{"compound": "an extra Ru atom in amorphous SiOₓ with x = 1.5", "system": "charge 0, mean over cells", "method": "r2SCAN+rVV10 on r2SCAN geometries", "remark": "not checked against measurements; the glass is a bond-switching model; an electronic state is unsure; may be too low, as a lower state was found", "barrier for 10 Å migration out of its deepest site [eV]": 4.39}
{"compound": "an extra Ru atom in amorphous Si4O5N2", "system": "charge +1, mean over cells", "method": "PBEsol on r2SCAN geometries", "remark": "not checked against measurements; a learned potential made the glass", "barrier for 10 Å migration out of its deepest site [eV]": 2.35}
{"compound": "one Co interstitial in organosilicate glass (SiCOH) with one CH3 per Si", "system": "defect charge 0, ensemble average over cells", "method": "PBEsol on r2SCAN geometries", "remark": "not checked against measurements; the glass is a bond-switching model; charge or spin leaves the guest in some cells; an electronic state is unsure; a lower path may be missing; a saddle is unconfirmed", "barrier for 10 Å migration out of its deepest site [eV]": 2.03}
{"compound": "interstitial Cs atom in amorphous hydrogenated silicon nitride, a-SiN:H, containing 20 at.% H", "system": "defect charge +1, ensemble average over cells", "method": "DD-PBE0 on r2SCAN geometries", "remark": "not checked against measurements; the glass is a bond-switching model; the guest binds to a flaw of the glass in some cells", "barrier for 10 Å migration out of its deepest site [eV]": 4.92}
{"compound": "interstitial Y in amorphous Si4O5N2", "system": "defect charge 0, ensemble average over cells", "method": "r2SCAN+rVV10 on r2SCAN geometries", "remark": "not checked against measurements; a learned potential made the glass; charge or spin leaves the guest in some cells; a lower path may be missing", "barrier for 10 Å migration out of its deepest site [eV]": 3.43}
{"compound": "interstitial Cs in amorphous Al2O3", "system": "defect charge +1, ensemble average over cells", "method": "PBEsol on r2SCAN geometries", "remark": "not checked against measurements; a learned potential made the glass; a lower path may be missing", "barrier for 10 Å migration out of its deepest site [eV]": 5.63}
{"compound": "atomic Ru incorporated interstitially in a-C:H ([H] = 36 at.%)", "system": "defect charge 0, ensemble average over cells", "method": "r²SCAN", "remark": "not checked against measurements; the glass is a bond-switching model; a saddle is unconfirmed", "barrier for 10 Å migration out of its deepest site [eV]": 3.59}
{"compound": "interstitial K in amorphous MgSiO3", "system": "defect charge +1, ensemble average over cells", "method": "r2SCAN+rVV10 on r2SCAN geometries", "remark": "not checked against measurements; a learned potential made the glass; a lower path may be missing", "barrier for 10 Å migration out of its deepest site [eV]": 2.91}
{"compound": "interstitial Co in amorphous Al2O3", "system": "defect charge +2, ensemble average over cells", "method": "r2SCAN+rVV10 on r2SCAN geometries", "remark": "not checked against measurements; a learned potential made the glass", "barrier for 10 Å migration out of its deepest site [eV]": 2.74}
{"compound": "interstitial Ni atom in amorphous hydrogenated silicon nitride, a-SiN:H, containing 20 at.% H", "system": "defect charge 0, ensemble average over cells", "method": "PBEsol on r2SCAN geometries", "remark": "not checked against measurements; the glass is a bond-switching model", "barrier for 10 Å migration out of its deepest site [eV]": 2.12}
{"compound": "interstitial Zn in PSG, P/Si = 0.125", "system": "defect charge 0, ensemble average over cells", "method": "HSE06 on r2SCAN geometries", "remark": "not checked against measurements; the glass is a bond-switching model; an electronic state is unsure", "barrier for 10 Å migration out of its deepest site [eV]": 2.13}
{"compound": "interstitial Cu in amorphous Ga2O3", "system": "defect charge +2, ensemble average over cells", "method": "HSE06 on r2SCAN geometries", "remark": "not checked against measurements; a learned potential made the glass; a lower path may be missing", "barrier for 10 Å migration out of its deepest site [eV]": 3.28}
{"compound": "an extra Cu atom in amorphous HfO2", "system": "charge +1, mean over cells", "method": "DD-PBE0 on r2SCAN geometries", "remark": "not checked against measurements; a learned potential made the glass; a lower path may be missing", "barrier for 10 Å migration out of its deepest site [eV]": 2.36}
{"compound": "an extra Li atom in hydrogenated amorphous silicon carbide (SiC:H) with 42% H", "system": "charge +1, mean over cells", "method": "PBEsol on r2SCAN geometries", "remark": "not checked against measurements; the glass is a bond-switching model", "barrier for 10 Å migration out of its deepest site [eV]": 0.56}
{"compound": "an extra K atom in fluorosilicate glass (SiOF) with 7% F", "system": "charge +1, mean over cells", "method": "PBEsol on r2SCAN geometries", "remark": "not checked against measurements; the glass is a bond-switching model", "barrier for 10 Å migration out of its deepest site [eV]": 0.90}
{"compound": "an extra La atom in organosilicate glass (SiCOH) with CH2 as a quarter of its bridges", "system": "charge +1, mean over cells", "method": "HSE06 on r2SCAN geometries", "remark": "not checked against measurements; the glass is a bond-switching model; a lower path may be missing; a saddle is unconfirmed", "barrier for 10 Å migration out of its deepest site [eV]": 2.77}
{"compound": "an extra Mo atom in amorphous Si4O5N2", "system": "charge 0, mean over cells", "method": "r2SCAN+rVV10 on r2SCAN geometries", "remark": "not checked against measurements; a learned potential made the glass; a lower path may be missing", "barrier for 10 Å migration out of its deepest site [eV]": 3.59}
{"compound": "interstitial Al in amorphous Y2O3", "system": "defect charge +3, ensemble average over cells", "method": "PBEsol on r2SCAN geometries", "remark": "not checked against measurements; a learned potential made the glass; may be too low, as a lower state was found", "barrier for 10 Å migration out of its deepest site [eV]": 3.56}
{"compound": "interstitial Na in amorphous La2Si2O7", "system": "defect charge +1, ensemble average over cells", "method": "PBEsol on r2SCAN geometries", "remark": "not checked against measurements; a learned potential made the glass", "barrier for 10 Å migration out of its deepest site [eV]": 1.76}
{"compound": "extra aluminum atom in CH2-bridged organosilicate glass (SiCOH) with a CH2 bridge fraction of 0.25", "system": "defect charge +1, ensemble average over cells", "method": "DD-PBE0 on r2SCAN geometries", "remark": "not checked against measurements; the glass is a bond-switching model; an electronic state is unsure", "barrier for 10 Å migration out of its deepest site [eV]": 3.69}
{"compound": "one Mo interstitial in carbon-doped oxide (SiCOH) with a methyl-to-Si ratio of 1/3", "system": "defect charge 0, ensemble average over cells", "method": "DD-PBE0 on r2SCAN geometries", "remark": "not checked against measurements; the glass is a bond-switching model; a saddle is unconfirmed; a lower path may be missing", "barrier for 10 Å migration out of its deepest site [eV]": 2.43}
{"compound": "single Co impurity atom in a borosilicate glass of composition four B to 15 Si", "system": "defect charge 0, ensemble average over cells", "method": "HSE06 on r2SCAN geometries", "remark": "not checked against measurements; the glass is a bond-switching model; an electronic state is unsure", "barrier for 10 Å migration out of its deepest site [eV]": 1.31}
{"compound": "extra K atom in porous organosilicate glass (SiCOH) with two methyl groups to three Si", "system": "defect charge +1, ensemble average over cells", "method": "PBEsol on r2SCAN geometries", "remark": "not checked against measurements; the glass is a bond-switching model", "barrier for 10 Å migration out of its deepest site [eV]": 0.52}
{"compound": "an extra Cu atom in amorphous Si4O5N2", "system": "charge 0, mean over cells", "method": "DD-PBE0 on r2SCAN geometries", "remark": "not checked against measurements; a learned potential made the glass; charge or spin leaves the guest in some cells; a lower path may be missing", "barrier for 10 Å migration out of its deepest site [eV]": 2.43}
{"compound": "an extra Ru atom in amorphous HfSiO4", "system": "charge +2, mean over cells", "method": "PBEsol on r2SCAN geometries", "remark": "not checked against measurements; a learned potential made the glass", "barrier for 10 Å migration out of its deepest site [eV]": 1.79}
{"compound": "atomic Ca incorporated interstitially in a-C:H ([H] = 36 at.%)", "system": "defect charge +1, ensemble average over cells", "method": "HSE06 on r2SCAN geometries", "remark": "not checked against measurements; the glass is a bond-switching model; charge or spin leaves the guest in some cells", "barrier for 10 Å migration out of its deepest site [eV]": 1.82}
{"compound": "an extra La atom in amorphous Al2SiO5", "system": "charge +3, mean over cells", "method": "r2SCAN+rVV10 on r2SCAN geometries", "remark": "not checked against measurements; a learned potential made the glass; a lower path may be missing", "barrier for 10 Å migration out of its deepest site [eV]": 4.23}
{"compound": "Ca atom dissolved interstitially in amorphous SiBCN with 8% H content", "system": "defect charge 0, ensemble average over cells", "method": "PBEsol on r2SCAN geometries", "remark": "not checked against measurements; the glass is a bond-switching model; the guest binds to a flaw of the glass in some cells; a lower path may be missing", "barrier for 10 Å migration out of its deepest site [eV]": 2.49}
{"compound": "extra Ca atom in H-free amorphous silicon oxycarbide with 9% C", "system": "defect charge +2, ensemble average over cells", "method": "PBEsol on r2SCAN geometries", "remark": "not checked against measurements; the glass is a bond-switching model", "barrier for 10 Å migration out of its deepest site [eV]": 1.48}
{"compound": "interstitial Ni in amorphous CaMgSi2O6", "system": "defect charge 0, ensemble average over cells", "method": "HSE06 on r2SCAN geometries", "remark": "not checked against measurements; a learned potential made the glass", "barrier for 10 Å migration out of its deepest site [eV]": 2.04}
{"compound": "extra calcium atom in CH2-bridged organosilicate glass (SiCOH) with a CH2 bridge fraction of 0.25", "system": "defect charge +2, ensemble average over cells", "method": "DD-PBE0 on r2SCAN geometries", "remark": "not checked against measurements; the glass is a bond-switching model", "barrier for 10 Å migration out of its deepest site [eV]": 1.53}
{"compound": "an extra Zn atom in hydrogenated amorphous silicon carbide (SiC:H) with 42% H", "system": "charge 0, mean over cells", "method": "r2SCAN+rVV10 on r2SCAN geometries", "remark": "not checked against measurements; the glass is a bond-switching model", "barrier for 10 Å migration out of its deepest site [eV]": 2.24}